DFT results

| Formula | Symmetry | System | Theory | CBM depth below vacuum [eV] |
|---|---|---|---|---|
| As1 I6 Mn1 Tl1(11-20) surface | P312 | 14.6-Å-thick slab | HSE06 hybrid DFT | 4.0 |
| Ge2O3 | - | neutral Ge vacancy (3-fold site) in a sheet, 30-atom cell | LAK | 2.2 |
| Al1 As4 B1 Ga2(11-20) surface | R3m | 5.8-Å-thick slab | BEEF-vdW | 4.7 |
| Rb1 S4 Tl1 Y2(11-20) surface | P-6m2 | 6.0-Å-thick slab | HSE06 hybrid DFT | 1.8 |
| wolframite-type ScTaO<sub>4</sub>(110) surface | P2/c | 3.7-Å-thick slab | HSE06 hybrid DFT | 2.6 |
| S5 Se5 Sn3 Zr2 | Cm | freestanding sheet, 1L | r2SCAN meta-GGA | 5.9 |
| Cs2 F4 O2 Os1(010) surface | C2/m | 6.3-Å-thick slab | DFT (PBEsol) | 3.4 |
| Ag1 Sc1 Sr1 Te3(001) surface | P2<sub>1</sub>/m | 9.5-Å-thick slab | r2SCAN meta-GGA | 4.0 |
| AgBS2 | C2/c | (001) surface, 6.9 Å film | r2SCAN meta-GGA | 3.9 |
| Pb5 S3 Se1 Te1(100) surface | Imm2 | 4.3-Å-thick slab | DFT-LDA | 3.7 |
| Li2 Ra1 S4 Si1(100) surface | I-42m | 6.6-Å-thick slab | HSE06 hybrid DFT | 2.8 |
| Pb3Se2Te | P2/m | (110) surface, 11.4 Å film | HSE06 hybrid DFT | 4.0 |
| CuBi3O6 | P2/m | (110) surface, 12.6 Å film | vdW-DF3-opt2 | 5.0 |
| Hf3 S1 Se9 Zr2 | Cm | freestanding sheet, 2-layer | HSE12 | 4.9 |
| Be2 Mg1 N2(10-11) surface | P-3m1 | 11.4-Å-thick slab | DFT (PBEsol) | 1.2 |
| Bi2S2Se | Immm | (010) surface, 13.8 Å film | revTPSS | 4.2 |